| compound | case | method | length of the Si–H bond to the leaving group [Å] | magnitude of the imaginary vibrational frequency [1/cm] | d(Si–O) of the forming bond [Å] | ∠(forming bond, bond to LG) [degrees] |
|---|---|---|---|---|---|---|
| first transition state in the aqueous oxidation of the Si-H bond of SiH3-H by H2O2 with NH3 | 3 further explicit waters, etchant at 1 mol/L, its parts already together, multistep oxidation; at this point: Si-O forms | B3LYP-D4/C-PCM | 1.485 | 62 | 2.341 | 76 |